Computed values

[r2SCAN] CsCrS2 (P-1): calculated density = 3.35 g/cm3, energy above the convex hull of competing phases = 53 meV/atom, atomisation energy per atom = 3.67 eV/atom
[PBE] YNiSi2 (yttrium nickel silicide) (Cmcm, no. 63): calculated density = 5.17 g/cm3, energy above the convex hull of competing phases = -24 meV/atom, atomisation energy per atom = 5.36 eV/atom, DOS at E_F = 0.38 per eV per atom
[r2SCAN] CuFe2O4 (I-4): calculated density = 4.36 g/cm3, energy above the convex hull of competing phases = 152 meV/atom, atomisation energy per atom = 4.78 eV/atom [lab value: CuFe2O4 (spinel): density 5.35 g/cm³ (X-ray density)]
[PBE] Yb-Au-In compound YbAuIn2 (Cmcm, no. 63): calculated density = 10.35 g/cm3, energy above the convex hull of competing phases = 6 meV/atom, atomisation energy per atom = 2.86 eV/atom, DOS at E_F = 0.51 per eV per atom